Relaxed structures from a DFT study of an As vacancy near the interface of Al2O3 on As-terminated GaAs(001)

They can include metastable forms and reference structures, such as a clean host or a free molecule. Learned potentials proposed many of the starting structures, and made any amorphous part.

A periodic cell (Al56As55Ga48H4O78, charge +1), relaxed in HSE06:
241
Lattice="11.3358 0 0 0 11.3358 0 -0.0883 -0.3394 31.3893" pbc="T T T"
As 9.626 3.51 0.047
As 3.614 3.559 0.283
As 1.107 6.552 0.263
As 7.544 7.375 0.323
As 0.86 0.433 0.384
H 0.044 5.499 0.532
As 10.325 10.073 0.567
As 4.853 10.2 0.747
As 6.553 0.623 0.922
Ga 8.584 5.338 1.39
Ga 11.17 2.58 1.629
Ga 2.705 5.326 1.694
Ga 5.38 2.725 1.753
Ga 0.038 8.112 1.799
Ga 5.897 8.234 1.894
Ga 2.755 11.067 1.893
Ga 8.572 10.995 2.084
As 7.077 4.025 3
As 9.844 6.73 3.129
As 4.235 6.792 3.059
As 1.322 3.909 3.173
As 4.127 1.219 3.292
As 9.939 1.218 3.3
As 1.437 9.53 3.252
As 7.136 9.61 3.473
Ga 5.65 5.374 4.495
Ga 8.414 2.635 4.579
Ga 11.272 5.353 4.578
Ga 2.873 8.131 4.623
Ga 0.009 11.028 4.626
Ga 2.722 2.6 4.697
Ga 8.546 8.098 4.712
Ga 5.608 11.122 4.694
As 4.237 4.009 6.023
As 1.415 6.733 6.023
As 7.031 6.728 6.045
As 1.375 1.11 6.087
As 7.04 1.237 6.076
As 9.848 3.982 6.055
As 4.218 9.621 6.05
As 9.933 9.608 6.051
Ga 0.035 8.197 7.418
Ga 5.623 8.172 7.433
Ga 8.493 11.086 7.399
Ga 11.269 2.534 7.453
Ga 5.637 2.67 7.536
Ga 8.409 5.331 7.497
Ga 2.836 5.368 7.493
Ga 2.816 11.044 7.482
As 9.924 6.744 8.834
As 7.026 9.659 8.81
As 4.251 1.143 8.877
As 9.86 1.136 8.894
As 1.382 3.932 8.872
As 4.241 6.808 8.924
As 1.384 9.61 8.871
As 6.993 4.11 9.07
Ga 8.724 8.457 10.006
Ga 8.409 2.537 10.304
Ga 2.84 2.554 10.293
Ga 0 5.36 10.306
Ga 2.796 8.221 10.286
Ga -0.026 11.027 10.267
Ga 5.644 11.056 10.309
Ga 5.705 5.726 10.624
As 1.44 1.049 11.665
As 9.862 3.947 11.693
As 4.272 4.01 11.709
As 1.44 6.712 11.715
As 4.287 9.555 11.679
As 7.097 1.07 11.751
As 9.906 9.59 11.754
Ga 5.778 7.81 12.68
Ga 11.264 2.406 13.023
Ga 5.673 2.554 13.074
Ga 11.295 8.049 13.086
Ga 2.866 10.964 13.124
Ga 2.807 5.273 13.204
Ga 8.447 10.937 13.227
Ga 8.689 5.052 13.523
As 4.355 6.779 14.431
As 6.997 9.325 14.42
As 1.394 9.471 14.435
As 9.952 1.035 14.534
As 4.277 1.148 14.459
As 1.358 3.727 14.451
As 7.007 3.809 14.731
As 9.953 6.738 14.711
Ga 2.886 8.153 15.844
Ga 5.678 10.99 15.786
Ga 0.121 10.927 15.905
Ga 2.821 2.445 15.981
Ga 11.264 4.989 15.956
Ga 5.496 5.314 16.031
Ga 8.552 2.331 16.122
Ga 8.487 8.223 16.103
As 1.981 6.049 16.956
As 9.551 10.134 17.129
As 3.712 10.164 17.124
As 1.881 0.561 17.375
As 3.714 4.316 17.414
As 7.022 0.891 17.478
As 10.119 3.551 17.524
As 7.053 6.667 17.509
H 5.885 1.95 17.584
H 1.568 6.389 18.365
Al 8.693 5.182 18.601
Al 10.019 9.815 19.413
Al 4.232 10.232 19.491
O 9.731 6.085 19.698
Al 6.378 7.367 19.734
O 10.882 8.309 19.949
O 5.045 8.696 20.003
O 5.304 0.26 20.086
O 8.394 10.106 20.116
O 8.177 4.312 20.151
O 2.215 7.452 20.242
O 2.562 10.276 20.16
Al 7.256 0.09 20.311
O 2.717 1.954 20.267
Al 1.473 0.539 20.433
O 5.471 3.217 20.421
Al 1.172 9.046 20.395
O 0.055 10.627 20.401
O 8.237 1.572 20.543
O 5.111 6.229 20.456
Al 4.434 1.764 20.582
O 0.252 1.931 20.611
O 0.351 4.605 20.629
Al 3.924 7.525 20.71
Al 7.239 3.042 20.817
O 2.836 4.648 20.815
Al 1.545 5.875 20.819
O 7.733 7.721 20.793
Al 9.881 4.735 20.932
Al 9.583 7.396 20.921
Al 1.524 3.235 20.951
Al 4.586 4.666 21.141
Al 9.973 1.632 21.283
Al 7.864 9.206 21.871
O 9.677 3.24 22.057
O 9.597 8.876 22.143
O 7.204 10.891 22.123
O 9.731 6.033 22.178
O 1.05 9.028 22.168
O 1.774 0.594 22.291
O 4.396 1.676 22.35
O 3.757 7.702 22.442
Al 10.92 10.096 22.391
O 10.136 0.376 22.491
O 1.323 6.345 22.526
O 7.005 2.881 22.589
O 1.469 3.42 22.894
O 4.844 4.496 22.856
O 4.138 10.222 22.944
Al 3.406 0.37 23.034
Al 2.066 7.895 23.023
O 6.673 8.502 23.169
Al 4.933 8.792 23.274
Al 5.444 2.593 23.444
Al 8.561 3.041 23.417
Al 1.34 1.775 23.573
Al 1.305 5.035 23.717
Al 7.512 0.205 23.754
Al 9.53 5.915 23.906
O 8.637 1.527 24.226
O 11.199 10.311 24.191
O 6.012 0.918 24.362
O 8.483 4.49 24.363
Al 10.043 0.389 24.54
O 2.737 1.118 24.5
O 8.751 7.377 24.461
O -0.038 1.777 24.612
Al 4.602 5.036 24.592
O 2.761 5.582 24.589
O 8.655 10.397 24.564
O 11.093 5.346 24.655
O 2.057 8.469 24.675
Al 6.737 7.652 24.825
O 4.926 8.233 24.944
O 4.972 3.306 24.955
O 6.281 5.921 25.017
Al 9.116 8.871 25.344
Al 0.777 9.505 25.402
Al 7.492 4.878 25.831
Al 3.481 8.996 25.809
O 4.243 10.59 25.947
Al 5.605 0.358 25.998
Al 2.852 0.533 26.187
O 7.576 8.502 26.27
O 10.726 8.741 26.295
Al -0.02 1.971 26.39
Al 2.738 6.023 26.377
O 1.913 10.33 26.393
O 10.303 0.506 26.511
O 4.151 5.025 26.478
Al 10.822 5.108 26.494
O 8.982 5.599 26.6
Al 4.739 3.377 26.73
O 4.453 1.508 26.836
O 1.702 1.851 26.827
O 6.979 0.049 26.928
O 10.623 3.452 26.971
O 6.555 3.833 26.97
O 1.142 5.603 26.954
O 3.172 7.673 26.968
Al 7.719 8.399 27.998
Al 11.118 8.684 28.112
Al 10.328 0.311 28.282
O 3.786 3.152 28.424
Al 8.829 5.641 28.375
O 7.434 6.736 28.508
Al 6.939 0.128 28.64
Al 1.709 2.346 28.57
O 10.552 5.507 28.633
O 9.411 8.607 28.628
Al 4.449 1.396 28.74
O 11.201 1.765 28.741
Al 6.81 3.57 28.741
O 1.042 7.615 28.676
O 0.196 10.339 28.673
Al 2.961 7.706 28.761
O 8.481 4.016 28.884
Al 1.052 5.734 28.88
O 5.14 -0.241 28.998
O 6.239 1.925 28.989
O 8.799 0.014 29.116
O 2.664 0.894 29.08
Al 10.549 3.535 29.057
O 1.068 3.892 29.138
O 2.912 5.896 29.07
O 7.112 9.536 29.223
O 4.839 7.794 29.308
O 5.673 4.867 29.417
O 2.937 9.427 29.386
Al 3.912 4.493 29.628
Al 1.75 10.748 29.563
Al 4.749 9.55 29.746
Al 6.112 6.581 29.755
Al 8.798 9.731 29.961
H 6.835 0.456 30.857

A periodic cell (Al56As55Ga48H4O78, charge -1), relaxed in HSE06:
241
Lattice="11.3358 0 0 0 11.3358 0 -0.0883 -0.3394 31.3893" pbc="T T T"
As 9.554 3.475 0.191
As 3.604 3.568 0.275
As 1.112 6.563 0.284
As 7.512 7.375 0.341
As 0.835 0.434 0.397
H 0.045 5.508 0.53
As 10.297 10.072 0.568
As 4.829 10.192 0.744
As 6.529 0.619 0.929
Ga 8.527 5.358 1.472
Ga 11.149 2.558 1.73
Ga 2.693 5.316 1.721
Ga 5.351 2.725 1.769
Ga 0.009 8.104 1.823
Ga 5.854 8.221 1.914
Ga 2.726 11.053 1.907
Ga 8.541 10.98 2.104
As 7.033 4.016 3.04
As 4.198 6.781 3.096
As 1.305 3.906 3.205
As 9.812 6.733 3.157
As 4.101 1.204 3.296
As 1.406 9.519 3.269
As 9.899 1.185 3.354
As 7.105 9.588 3.484
Ga 8.371 2.623 4.633
Ga 11.227 5.339 4.615
Ga 5.617 5.371 4.55
Ga 2.697 2.572 4.723
Ga 2.809 8.106 4.675
Ga 11.308 10.989 4.68
Ga 5.575 11.098 4.714
Ga 8.503 8.085 4.761
As 4.197 3.989 6.037
As 1.341 1.09 6.107
As 7.008 1.196 6.094
As 9.802 3.984 6.096
As 1.313 6.731 6.07
As 7.002 6.711 6.096
As 4.188 9.591 6.063
As 9.896 9.578 6.098
Ga 11.228 2.518 7.481
Ga 5.605 2.632 7.542
Ga 2.763 5.35 7.483
Ga 5.609 8.184 7.498
Ga 2.777 11.002 7.499
Ga 8.444 11.034 7.46
Ga 8.406 5.353 7.599
Ga 11.229 8.137 7.558
As 4.201 1.123 8.868
As 9.841 1.103 8.913
As 1.334 3.919 8.889
As 4.181 6.751 8.885
As 1.349 9.571 8.886
As 7.059 9.604 8.875
As 6.949 4.047 9.068
As 9.732 6.827 9.05
Ga 2.768 2.489 10.305
Ga 8.38 2.498 10.324
Ga 11.271 5.378 10.297
Ga 2.788 8.182 10.286
Ga 5.626 11.023 10.254
Ga 11.282 10.977 10.299
Ga 5.567 5.576 10.607
Ga 8.231 8.229 10.623
As 4.364 9.462 11.641
As 1.449 0.966 11.681
As 4.187 3.889 11.708
As 9.878 3.896 11.698
As 1.43 6.681 11.72
As 7.096 1.004 11.756
As 9.907 9.594 11.76
Ga 6.132 7.648 12.115
Ga -0.026 2.379 13.032
Ga 5.684 2.506 13.053
Ga -0.034 8.07 13.069
Ga 2.952 10.887 13.114
Ga 2.868 5.295 13.212
Ga 8.491 10.907 13.278
Ga 8.754 5.009 13.55
As 4.548 6.824 14.259
As 6.974 9.316 14.407
As 1.45 9.433 14.436
As 4.325 1.106 14.479
As 1.393 3.73 14.45
As 9.994 1.036 14.562
As 7.035 3.771 14.722
As 9.983 6.739 14.722
Ga 3.023 8.097 15.733
Ga 5.754 10.966 15.81
Ga 5.504 5.322 15.94
Ga 0.178 10.909 15.893
Ga 2.856 2.428 15.962
Ga -0.029 4.995 15.96
Ga 8.601 2.33 16.142
Ga 8.478 8.26 16.059
As 2.064 6.033 16.913
As 3.756 10.127 17.104
As 9.599 10.135 17.114
As 1.933 0.536 17.377
As 3.776 4.299 17.378
As 7.073 0.894 17.531
As 10.148 3.571 17.546
As 7.06 6.671 17.476
H 5.947 1.956 17.688
H 1.683 6.405 18.329
Al 8.697 5.204 18.566
Al 10.062 9.822 19.377
Al 4.261 10.237 19.451
O 9.748 6.101 19.661
Al 6.405 7.37 19.692
O 10.919 8.313 19.936
O 5.085 8.71 19.993
O 5.309 0.27 20.069
O 8.19 4.336 20.142
O 8.445 10.121 20.107
Al 7.294 0.115 20.213
O 2.743 1.975 20.245
O 2.255 7.469 20.213
O 2.601 10.275 20.15
Al 1.511 0.542 20.378
O 5.493 3.232 20.418
O 5.138 6.24 20.447
Al 1.212 9.054 20.364
O 0.091 10.628 20.388
O 8.267 1.593 20.549
Al 4.458 1.775 20.555
O 0.281 1.934 20.605
O 0.375 4.618 20.598
Al 3.961 7.543 20.686
Al 7.262 3.059 20.803
O 2.86 4.658 20.784
Al 1.574 5.89 20.759
O 7.749 7.737 20.765
Al 1.548 3.248 20.909
Al 9.899 4.744 20.882
Al 9.597 7.409 20.878
Al 4.606 4.68 21.124
Al 9.996 1.642 21.267
Al 7.886 9.232 21.824
O 9.708 3.256 22.042
O 9.742 6.044 22.131
O 9.613 8.87 22.12
O 1.081 9.031 22.14
O 7.21 10.904 22.079
O 1.825 0.589 22.252
O 4.424 1.695 22.331
Al 10.941 10.083 22.337
O 3.787 7.713 22.421
O 10.149 0.36 22.455
O 1.367 6.354 22.474
O 7.024 2.925 22.582
O 1.5 3.429 22.86
O 4.845 4.516 22.85
Al 3.447 0.38 23.013
Al 2.094 7.902 22.989
O 4.165 10.227 22.972
O 6.701 8.511 23.158
Al 4.963 8.791 23.259
Al 5.46 2.625 23.428
Al 8.587 3.064 23.399
Al 1.383 1.774 23.509
Al 7.509 0.216 23.707
Al 1.338 5.049 23.658
Al 9.547 5.944 23.848
O 8.652 1.53 24.175
O 11.181 10.263 24.151
O 6.021 0.933 24.343
O 8.526 4.514 24.359
Al 10.047 0.367 24.454
O 2.762 1.135 24.477
O -0.006 1.706 24.512
O 8.773 7.385 24.451
O 8.646 10.406 24.532
Al 4.617 5.053 24.593
O 11.126 5.405 24.57
O 2.758 5.581 24.587
O 2.068 8.461 24.646
Al 6.761 7.662 24.813
O 4.942 8.226 24.93
O 5.005 3.326 24.951
O 6.317 5.929 25.02
Al 9.134 8.891 25.321
Al 0.782 9.495 25.368
Al 7.542 4.899 25.839
Al 3.487 8.996 25.782
O 4.251 10.589 25.935
Al 5.604 0.369 25.977
Al 2.856 0.535 26.165
Al -0.016 1.959 26.264
O 7.6 8.508 26.26
O 10.736 8.756 26.284
O 1.919 10.328 26.349
Al 10.845 5.078 26.36
Al 2.72 6.019 26.381
O 10.312 0.511 26.478
O 4.155 5.043 26.464
O 9.047 5.612 26.629
Al 4.765 3.398 26.73
O 10.644 3.442 26.705
O 4.444 1.515 26.813
O 1.668 1.817 26.826
O 6.971 0.061 26.916
O 3.155 7.679 26.949
O 6.587 3.86 26.971
O 1.102 5.618 26.961
Al 7.741 8.395 27.99
Al 11.124 8.727 28.1
Al 10.304 0.366 28.253
O 3.859 3.182 28.401
Al 8.864 5.613 28.405
O 7.465 6.731 28.51
Al 6.923 0.14 28.628
Al 1.587 2.318 28.564
O 9.423 8.635 28.62
Al 4.432 1.421 28.726
Al 6.809 3.578 28.749
O 1.024 7.629 28.669
Al 2.946 7.716 28.745
O 0.192 10.393 28.654
O 11.111 1.843 28.779
O 10.543 5.448 28.835
O 8.482 3.999 28.928
Al 1.029 5.735 28.895
O 5.119 -0.227 28.989
O 6.24 1.927 28.975
O 2.897 5.901 29.038
O 8.785 0.037 29.094
O 2.631 0.928 29.078
O 1.076 3.884 29.192
O 7.113 9.542 29.2
O 4.831 7.805 29.288
Al 10.538 3.579 29.378
O 5.677 4.887 29.415
O 2.92 9.44 29.37
Al 3.912 4.503 29.619
Al 1.739 10.767 29.579
Al 6.119 6.597 29.749
Al 4.733 9.561 29.741
Al 8.795 9.761 29.947
H 6.827 0.433 30.862

A periodic cell (Al56As55Ga48H4O78, charge -2, net moment 1 μB), relaxed in HSE06:
241
Lattice="11.3358 0 0 0 11.3358 0 -0.0883 -0.3394 31.3893" pbc="T T T"
As 9.56 3.473 0.188
As 3.615 3.565 0.265
As 1.119 6.559 0.284
As 7.526 7.368 0.328
As 0.84 0.427 0.394
H 0.05 5.506 0.525
As 10.304 10.062 0.561
As 4.834 10.181 0.743
As 6.534 0.609 0.929
Ga 8.532 5.35 1.476
Ga 11.154 2.548 1.726
Ga 2.699 5.306 1.719
Ga 5.354 2.715 1.77
Ga 0.018 8.096 1.829
Ga 5.867 8.204 1.903
Ga 2.73 11.045 1.907
Ga 8.549 10.966 2.102
As 7.037 4.006 3.04
As 4.213 6.768 3.086
As 1.312 3.891 3.199
As 9.818 6.725 3.159
As 4.104 1.193 3.296
As 9.907 1.173 3.347
As 1.414 9.512 3.273
As 7.115 9.568 3.476
Ga 8.378 2.608 4.63
Ga 11.237 5.325 4.614
Ga 5.618 5.355 4.559
Ga 2.696 2.56 4.731
Ga 2.835 8.098 4.669
Ga 11.312 10.983 4.689
Ga 5.576 11.066 4.707
Ga 8.514 8.077 4.772
As 4.195 3.973 6.046
As 1.345 6.716 6.045
As 1.347 1.077 6.119
As 7.015 1.16 6.068
As 9.815 3.963 6.086
As 7.003 6.703 6.096
As 4.194 9.577 6.079
As 9.906 9.572 6.109
Ga 11.233 2.504 7.502
Ga 5.593 2.559 7.515
Ga 2.762 5.342 7.506
Ga 11.296 8.138 7.532
Ga 5.619 8.167 7.528
Ga 2.779 10.989 7.531
Ga 8.442 11.027 7.48
Ga 8.414 5.337 7.58
As 4.204 1.095 8.903
As 9.842 1.093 8.93
As 1.333 3.91 8.907
As 4.156 6.765 8.912
As 1.371 9.555 8.925
As 7.039 9.621 8.896
As 6.972 3.951 8.989
As 9.817 6.795 8.968
Ga 2.752 2.47 10.332
Ga 11.258 5.347 10.342
Ga 11.283 10.974 10.328
Ga 8.402 2.497 10.37
Ga 5.515 5.376 10.441
Ga 2.827 8.217 10.401
Ga 5.579 10.977 10.362
Ga 8.397 8.244 10.456
As 1.396 1 11.716
As 4.146 3.878 11.749
As 1.402 6.691 11.748
As 7.071 1.022 11.782
As 9.785 3.978 11.76
As 4.42 9.404 11.808
As 9.89 9.608 11.786
Ga 6.913 6.835 11.86
Ga 11.234 2.437 13.047
Ga 5.675 2.528 13.116
Ga 11.263 8.066 13.123
Ga 2.933 10.891 13.097
Ga 2.851 5.34 13.265
Ga 8.426 10.902 13.318
Ga 8.421 5.328 13.406
As 4.531 6.869 14.296
As 6.906 9.31 14.44
As 4.285 1.114 14.503
As 1.363 3.742 14.462
As 1.424 9.453 14.455
As 9.953 1.052 14.568
As 9.933 6.738 14.747
As 7.013 3.816 14.754
Ga 2.969 8.075 15.763
Ga 5.734 10.979 15.83
Ga 0.145 10.928 15.902
Ga 2.821 2.44 15.985
Ga 11.256 5.007 15.954
Ga 5.421 5.31 15.957
Ga 8.556 2.366 16.139
Ga 8.466 8.295 16.061
As 1.999 6.016 16.989
As 3.722 10.129 17.113
As 9.568 10.178 17.134
As 1.901 0.539 17.403
As 3.718 4.292 17.433
As 7.029 6.684 17.476
As 7.047 0.915 17.559
As 10.112 3.582 17.554
H 5.917 1.966 17.748
H 1.542 6.298 18.415
Al 8.673 5.23 18.561
Al 10.065 9.837 19.373
Al 4.256 10.249 19.444
O 9.739 6.121 19.656
Al 6.41 7.385 19.686
O 10.925 8.328 19.942
O 5.091 8.731 20.006
O 5.294 0.281 20.076
O 8.451 10.139 20.121
Al 7.293 0.135 20.172
O 2.74 1.997 20.248
O 8.179 4.36 20.154
O 2.265 7.501 20.22
O 2.603 10.294 20.166
Al 1.509 0.561 20.35
O 5.49 3.245 20.421
Al 1.218 9.073 20.366
O 0.087 10.643 20.401
Al 4.454 1.788 20.547
O 5.14 6.256 20.456
O 8.268 1.608 20.552
O 0.279 1.95 20.6
O 0.37 4.633 20.596
Al 1.569 5.912 20.722
Al 3.969 7.561 20.687
Al 7.258 3.072 20.796
O 2.854 4.678 20.788
O 7.749 7.755 20.77
Al 1.545 3.267 20.899
Al 9.893 4.759 20.867
Al 9.594 7.426 20.875
Al 4.601 4.695 21.114
Al 9.994 1.659 21.258
Al 7.89 9.26 21.81
O 9.711 3.272 22.04
O 9.743 6.058 22.124
O 9.614 8.887 22.125
O 1.083 9.05 22.144
O 7.201 10.923 22.075
O 1.818 0.604 22.244
O 4.42 1.703 22.328
Al 10.943 10.103 22.323
O 3.794 7.727 22.425
O 10.148 0.38 22.456
O 1.367 6.37 22.454
O 7.021 2.937 22.581
O 4.841 4.525 22.845
O 1.497 3.441 22.855
Al 3.436 0.393 23.001
Al 2.097 7.913 22.976
O 4.146 10.236 23.019
O 6.704 8.53 23.16
Al 4.966 8.805 23.258
Al 5.455 2.639 23.418
Al 8.586 3.078 23.389
Al 1.378 1.788 23.498
Al 1.338 5.065 23.634
Al 7.505 0.234 23.696
Al 9.549 5.956 23.837
O 11.174 10.274 24.146
O 8.649 1.548 24.175
O 6.021 0.947 24.345
Al 10.044 0.383 24.436
O 8.529 4.526 24.355
O 8.774 7.392 24.45
O 2.758 1.15 24.472
O -0.007 1.718 24.509
O 8.643 10.425 24.529
Al 4.615 5.065 24.582
O 11.129 5.417 24.56
O 2.755 5.592 24.576
O 2.066 8.462 24.642
Al 6.765 7.675 24.805
O 5.004 3.339 24.946
O 4.946 8.234 24.931
O 6.319 5.941 25.015
Al 9.137 8.908 25.304
Al 0.782 9.503 25.353
Al 7.545 4.911 25.83
Al 3.489 9.006 25.77
Al 5.606 0.379 25.974
O 4.252 10.598 25.952
Al 2.855 0.544 26.155
Al -0.015 1.967 26.258
Al 10.849 5.086 26.343
O 7.604 8.523 26.252
O 10.738 8.766 26.276
O 1.915 10.34 26.337
Al 2.715 6.033 26.364
O 10.311 0.525 26.481
O 4.15 5.055 26.457
O 9.053 5.619 26.626
Al 4.763 3.41 26.721
O 10.652 3.452 26.708
O 4.446 1.527 26.81
O 1.668 1.824 26.825
O 6.969 0.072 26.919
O 3.153 7.689 26.942
O 6.588 3.874 26.965
O 1.1 5.631 26.956
Al 7.746 8.406 27.98
Al 11.128 8.738 28.088
Al 10.307 0.377 28.252
O 3.86 3.193 28.395
Al 8.87 5.622 28.4
O 7.469 6.741 28.498
Al 6.926 0.15 28.63
Al 1.587 2.326 28.561
O 9.427 8.645 28.612
O 0.195 10.402 28.648
Al 4.434 1.432 28.721
Al 6.811 3.589 28.741
O 1.026 7.64 28.665
Al 2.949 7.724 28.736
O 11.114 1.851 28.786
O 10.544 5.46 28.844
O 8.485 4.008 28.924
Al 1.03 5.745 28.891
O 5.122 -0.215 28.995
O 6.243 1.939 28.973
O 2.899 5.911 29.039
O 8.788 0.044 29.095
O 2.634 0.936 29.075
O 1.079 3.894 29.186
O 7.116 9.548 29.195
O 4.836 7.813 29.279
Al 10.541 3.589 29.377
O 5.678 4.897 29.406
O 2.925 9.448 29.364
Al 3.914 4.512 29.615
Al 1.742 10.775 29.574
Al 6.126 6.605 29.739
Al 4.737 9.568 29.737
Al 8.799 9.765 29.943
H 6.832 0.425 30.861

A periodic cell (Al56As55Ga48H4O78, charge -3), relaxed in HSE06:
241
Lattice="11.3358 0 0 0 11.3358 0 -0.0883 -0.3394 31.3893" pbc="T T T"
As 9.559 3.471 0.191
As 3.619 3.565 0.255
As 1.122 6.561 0.28
As 7.529 7.368 0.316
As 0.842 0.427 0.387
H 0.051 5.509 0.516
As 10.306 10.059 0.552
As 4.834 10.18 0.735
As 6.536 0.607 0.92
Ga 8.531 5.351 1.478
Ga 11.155 2.548 1.731
Ga 2.701 5.303 1.715
Ga 5.356 2.714 1.766
Ga 0.019 8.094 1.831
Ga 5.869 8.201 1.894
Ga 2.729 11.046 1.904
Ga 8.55 10.961 2.096
As 7.034 4.008 3.036
As 4.217 6.767 3.078
As 1.315 3.89 3.194
As 9.816 6.725 3.155
As 4.102 1.195 3.29
As 9.906 1.169 3.342
As 1.414 9.513 3.269
As 7.112 9.563 3.468
Ga 8.378 2.607 4.629
Ga 11.237 5.323 4.613
Ga 5.617 5.355 4.564
Ga 2.696 2.559 4.736
Ga 2.84 8.099 4.665
Ga 11.31 10.982 4.695
Ga 5.573 11.063 4.704
Ga 8.51 8.077 4.777
As 4.194 3.973 6.047
As 1.351 6.713 6.03
As 1.345 1.077 6.121
As 7.013 1.156 6.056
As 9.819 3.955 6.081
As 7.001 6.702 6.099
As 4.189 9.581 6.076
As 9.902 9.572 6.11
Ga 11.234 2.5 7.519
Ga 5.596 2.551 7.514
Ga 2.756 5.345 7.512
Ga 11.305 8.132 7.525
Ga 5.612 8.17 7.534
Ga 2.775 10.992 7.546
Ga 8.434 11.03 7.488
Ga 8.419 5.326 7.582
As 4.201 1.102 8.909
As 9.835 1.091 8.941
As 1.333 3.91 8.918
As 4.14 6.771 8.906
As 9.838 6.786 8.948
As 1.359 9.556 8.929
As 7.029 9.63 8.893
As 6.974 3.936 8.978
Ga 2.761 2.48 10.359
Ga 8.41 2.509 10.394
Ga 11.245 5.332 10.366
Ga 5.547 5.42 10.416
Ga 2.825 8.233 10.417
Ga 8.371 8.206 10.415
Ga 5.556 10.972 10.381
Ga 11.27 10.965 10.352
As 1.391 1.001 11.73
As 4.173 3.906 11.747
As 7.064 1.022 11.789
As 9.778 3.982 11.809
As 1.396 6.691 11.757
Ga 7.093 6.669 11.805
As 4.421 9.392 11.833
As 9.864 9.574 11.78
Ga 11.232 2.435 13.052
Ga 5.682 2.54 13.134
Ga 11.244 8.047 13.145
Ga 2.928 10.879 13.086
Ga 2.848 5.337 13.277
Ga 8.414 10.883 13.32
Ga 8.363 5.394 13.447
As 4.49 6.867 14.365
As 4.286 1.103 14.504
As 1.366 3.733 14.482
As 6.891 9.291 14.452
As 1.414 9.443 14.468
As 9.943 1.044 14.572
As 7.026 3.797 14.796
As 9.963 6.705 14.802
Ga 2.933 8.063 15.819
Ga 5.738 10.966 15.834
Ga 0.133 10.924 15.901
Ga 2.829 2.423 15.992
Ga 11.276 4.992 16
Ga 5.413 5.281 15.98
Ga 8.477 8.285 16.055
Ga 8.545 2.353 16.151
As 2.008 5.96 17.091
As 3.712 10.126 17.122
As 9.561 10.174 17.141
As 1.891 0.529 17.414
As 3.738 4.238 17.474
As 7.029 6.679 17.479
As 7.049 0.891 17.579
As 10.108 3.554 17.584
H 5.919 1.941 17.786
H 1.48 6.1 18.541
Al 8.674 5.226 18.553
Al 10.077 9.834 19.367
Al 4.264 10.252 19.442
O 9.744 6.121 19.647
Al 6.423 7.384 19.681
O 10.938 8.325 19.946
O 5.108 8.739 20.012
Al 7.303 0.136 20.142
O 5.293 0.281 20.082
O 8.469 10.141 20.131
O 2.745 2.001 20.246
O 8.176 4.369 20.162
O 2.285 7.523 20.215
O 2.615 10.301 20.175
Al 1.516 0.564 20.326
O 5.495 3.245 20.421
Al 1.233 9.078 20.362
O 0.095 10.641 20.4
Al 4.458 1.79 20.537
O 5.148 6.259 20.454
O 8.273 1.609 20.552
O 0.286 1.948 20.598
O 0.371 4.627 20.599
Al 1.572 5.917 20.658
Al 3.983 7.568 20.683
Al 7.262 3.071 20.791
O 2.857 4.68 20.778
O 7.758 7.757 20.77
Al 1.549 3.27 20.889
Al 9.897 4.756 20.853
Al 9.601 7.424 20.867
Al 4.602 4.697 21.099
Al 9.999 1.66 21.247
Al 7.902 9.266 21.799
O 9.718 3.27 22.037
O 9.745 6.055 22.113
O 9.623 8.884 22.128
O 1.093 9.055 22.141
O 7.202 10.922 22.071
O 1.821 0.602 22.237
O 4.424 1.703 22.322
Al 10.951 10.103 22.308
O 10.151 0.38 22.449
O 1.375 6.37 22.415
O 3.806 7.729 22.423
O 7.024 2.938 22.578
O 1.505 3.44 22.847
O 4.843 4.526 22.834
Al 3.437 0.393 22.989
Al 2.103 7.906 22.957
O 4.145 10.236 23.046
O 6.712 8.531 23.16
Al 4.975 8.806 23.254
Al 5.456 2.641 23.408
Al 8.591 3.078 23.38
Al 1.384 1.788 23.485
Al 1.342 5.071 23.598
Al 7.506 0.236 23.686
Al 9.552 5.957 23.822
O 11.174 10.27 24.137
O 8.653 1.549 24.169
O 6.025 0.95 24.342
O 8.535 4.526 24.349
Al 10.047 0.381 24.415
O 8.781 7.389 24.446
O 2.763 1.152 24.464
O -0.001 1.71 24.498
O 11.136 5.423 24.539
O 8.646 10.428 24.523
Al 4.615 5.066 24.567
O 2.753 5.597 24.556
O 2.067 8.449 24.629
Al 6.769 7.676 24.799
O 5.004 3.342 24.936
O 4.951 8.234 24.929
O 6.324 5.942 25.009
Al 9.144 8.909 25.29
Al 0.787 9.495 25.335
Al 7.551 4.913 25.823
Al 3.49 9.009 25.756
Al 5.61 0.382 25.968
O 4.258 10.598 25.957
Al 2.86 0.542 26.144
Al -0.01 1.963 26.243
O 7.612 8.525 26.243
Al 10.855 5.084 26.317
Al 2.71 6.039 26.342
O 10.743 8.766 26.266
O 1.921 10.334 26.314
O 4.144 5.058 26.442
O 10.314 0.527 26.479
O 9.063 5.616 26.621
Al 4.763 3.415 26.71
O 10.664 3.452 26.679
O 4.45 1.531 26.802
O 1.67 1.818 26.818
O 6.974 0.077 26.914
O 1.098 5.636 26.947
O 3.152 7.692 26.93
O 6.588 3.877 26.956
Al 7.754 8.408 27.97
Al 11.132 8.744 28.077
Al 10.311 0.383 28.248
O 3.861 3.198 28.385
Al 8.877 5.62 28.396
O 7.475 6.742 28.486
Al 6.929 0.15 28.625
Al 1.59 2.327 28.552
O 9.433 8.648 28.604
O 0.202 10.407 28.638
Al 4.437 1.436 28.713
Al 6.809 3.593 28.733
O 1.027 7.643 28.655
Al 2.952 7.726 28.724
O 11.116 1.859 28.784
O 8.479 4.012 28.92
O 10.547 5.455 28.857
Al 1.032 5.748 28.884
O 5.124 -0.212 28.988
O 6.243 1.943 28.966
O 2.9 5.916 29.033
O 8.793 0.046 29.09
O 2.636 0.938 29.067
O 1.089 3.897 29.18
O 7.122 9.55 29.183
O 4.839 7.817 29.266
Al 10.554 3.592 29.397
O 5.676 4.903 29.394
O 2.926 9.45 29.353
Al 3.913 4.515 29.608
Al 1.745 10.778 29.572
Al 6.129 6.609 29.727
Al 4.736 9.571 29.73
Al 8.802 9.765 29.937
H 6.831 0.426 30.851
